Calculated properties

Be2 Mg1 P2 (space group P-3m1), at 300 K | DFT-r2SCAN | κ_ph: 13 W/mK | isotope-pure lattice thermal conductivity (LTC): 14 W/mK | lattice thermal conductivity κ_L for 100 nm grains: 9.9 W/mK | lattice thermal diffusivity (D_lat): 5.8 mm²/s | volumetric heat capacity at constant volume: 2.32 MJ/(m³ K) | C_v-weighted anharmonic phonon linewidth as % of frequency: 1.1
Lu6RuO12 (space group R-3), at 300 K | DFT-r2SCAN (remark: metallic, and in good metals electrons carry most of the heat; the lattice part leaves out scattering by electrons, so may be too high) | lattice thermal conductivity (κ_l) along [100]: 2.9 W/mK | κ_ph ∥ b: 2.9 W/mK | κ_L,c: 3.4 W/mK